Simulation summary

With r2SCAN+rVV10, we obtain for a-InGaZnO4 with surface OH (rearranged structure) after OH → Cl exchange at 6.9 sites/nm² (A = 1.16 nm² per surface cell) (remark: a rebuilt layer, which a real surface needn't reach; one patch of a glass that a learned potential made) a mean Bader charge before the modification (surface In bonded to 3 Cl of the added atoms) of 1.98 e, a mean Bader charge after the modification (surface In bonded to 3 Cl of the added atoms) of 1.84 e, a mean length of the intact back bonds to O before the modification (surface In bonded to 3 Cl of the added atoms) of 2.211 Å and a mean length of the intact back bonds to O after the modification (surface In bonded to 3 Cl of the added atoms) of 2.198 Å. With DFT-PBEsol, we obtain for the band of the Si-O stretch of OH bonded to Si (mixed with the bend of OH bonded to Si; motion of the slab's own bonds; 3 modes per cell) at the reacting site before the step O-H* + MoOCl4 → O-MoOCl3* + HCl on α-cristobalite SiO2(101) surface with 4.9 single silanol groups per nm² (A_cell = 1.6 nm²) (remark: not checked against measurements) an infrared intensity (per cell, field normal to the surface) of 190 km/mol.